Q: What does r2SCAN with HSE06 band edges give for Re on Zn's site in wurtzite ZnO in P63mc (remark: a lower state may be missing; a further charge may be stable)?
A: The minimum stable charge state is 1 e.

Q: What does HSE06 ΔSCF give for an O atom (bonded to 3 Zr at 2.07 to 2.21 Å; 5.8 Å into the amorphous ZrO2 from the interface) in a stack of amorphous ZrO2 on amorphous Al2O3 (remark: atoms' shifts narrowly missed their lab check; one small model of the interface)?
A: The ΔBE(O 1s) vs. the amorphous ZrO2 interior mean is -0.06 eV.

Q: What does HSE06 on r2SCAN geometries give for an O atom (bonded to 1 In, 1 Ga and 1 Zn at 1.80 to 2.10 Å) in amorphous InGaZnO4 with a low mass density of 5.24 g cm⁻³ (pristine, quenched model 3) (remark: such values missed their lab check; a learned potential made the glass)?
A: The ¹⁷O quadrupole coupling constant (C_Q) is 5.73 MHz.

Q: What does scalar-relativistic LDA give for an isolated As⁰–Sb⁰ atom pair (lowest electronic state found, unrestricted calculation) (remark: unlike r2SCAN's)?
A: The number of excess majority-spin electrons at a distance of 0.4 Å is 0.00 and the number of excess majority-spin electrons at a distance of 0.5 Å is 2.

Task: estimate the PBEsol result for Nb6 cluster on Ru(0001) (most stable structure located, not reacted with the substrate) (remark: the same calculation in r2SCAN+rVV10 missed its lab check; a larger cell may hold a lower, longer shape).
Answer: Eb/n relative to isolated adatoms (positive = attractive) -0.14 eV, energy cost of splitting off one atom as an isolated adatom -0.21 eV, energy per atom relative to the bulk metal 0.19 eV, fragmentation energy, N → 4 + 2 atoms, both fragments adsorbed -0.16 eV and fragmentation energy, N → 3 + 3 atoms, both fragments adsorbed -0.37 eV

Task: estimate the r2SCAN ΔSCF result for a Zn atom (neighbours O at 1.93, 1.97, 2.05 and 2.05 Å; nearest metal Ga at 3.16 Å; 2.48 Å from the defect) at interstitial H (charge +1; as a hydroxyl; nearest metals Zn at 2.4 Å, Zn at 2.5 Å, Zn at 2.6 Å, In at 2.8 Å and In at 3.6 Å) in amorphous oxide with a metal composition of In:Ga:Zn = 4:2:3 (remark: not checked against measurements; a learned potential made the glass; includes a lasting rearrangement of the glass; without the cell's charged background, about 0.2 eV higher per unit of positive charge).
Answer: Zn 2p chemical shift in binding energy, referenced to the average of all Zn sites in the defect-free film 0.19 eV

Q: What does r2SCAN ΔSCF on r2SCAN+rVV10 geometries give for a surface Al atom (bonded to 2 Al, and to C, N and Si of the adsorbate; 2.1 Å above the adsorbate-free surface's top heavy atom) beside the adsorbed product of the step SiMe3* → SiMe2* + Me* (earlier: SiMe3(NMe2) dissociates at its bond to NMe2) on bare Al(111) (coverage 0.91 per nm²) (remark: its lab check passed, but had no case like this; the product may have lower forms)?
A: The Al 2p3/2 core-level binding energy (CLBE, Fermi-level reference, aligned to one measured peak) is 72.53 eV, the Al 2p3/2 core-level shift with respect to the substrate line is -0.12 eV, the Al 2p3/2 XPS shift due to initial-state effects, measured from the substrate's own peak is -0.60 eV and the final-state contribution to the Al 2p3/2 core-level shift relative to the substrate peak is 0.48 eV.

Task: estimate the r2SCAN+rVV10 result for a free-standing (110) film of 6 cation layers cut from polar orthorhombic (Pca21) HfO2 (polar axis c, bare) (remark: not checked against measurements).
Answer: average bond length of 2-fold coordinated surface O 2.00 Å, average net atomic charge (Bader) of surface oxygen with 2 cation neighbors -1.26 e, average bond length of 3-fold coordinated surface O 2.10 Å and average net atomic charge (Bader) of surface oxygen with 3 cation neighbors -1.31 e

Q: What does transition-state theory on rev-vdW-DF2//r2SCAN+rVV10 give for tetrakis(dimethylamido)hafnium adsorbed on a full inhibitor layer of isopropanol (bound by iPrOH → C3H7O* + ½ H2; 4.0 per nm²), less one molecule per cell, on bare W(110) (1.48 nm² cell, gas at 10 Pa) (remark: not checked against measurements; with estimated vibrations)?
A: The log10 of the equilibrium fractional coverage by the intact molecule at 250 °C, ignoring reactions is -10.3.

Task: estimate the ωB97M-V//ωB97X-D3(BJ) (ωB97X-V for some structures) result for an intermediate of the gas-phase ligand exchange WOCl4 + Al(N(CH3)2)3 → WO(N(CH3)2)Cl3 + Al(N(CH3)2)2Cl (spin multiplicity 1, containing both the breaking and the forming bonds) (remark: not checked against measurements).
Answer: H_rel (298 K, separated reactants as zero) -151.1 kJ/mol

Task: estimate the r2SCAN-D4//ωB97X-D3(BJ) result for the gas-phase dissociative electron attachment e⁻ + CuMe → Cu⁻ + CH3 (remark: not checked against measurements).
Answer: minimum energy thermochemically required for the reaction at 0 K 1.18 eV

Q: What does r2SCAN+rVV10//rev-vdW-DF2 give for the reaction MoCp(CO)2(NO)(g) + 4/9 (CH3)2NNH2(g) → Mo(s) + 5/6 CpH(g) + 4/9 CH3NCH2(g) + 3/2 CO2(g) + 4/3 HCN(g) + 1/18 N2(g) (remark: this method missed its lab check, putting depositions too far uphill)?
A: The ΔE_elec of reaction is 0.46 eV, the Gibbs reaction energy at 200 °C, all gases at 1 bar each is -1.57 eV, the Gibbs reaction energy at 300 °C, all gases at 1 bar each is -1.96 eV and the Gibbs reaction energy at 400 °C, all gases at 1 bar each is -2.34 eV.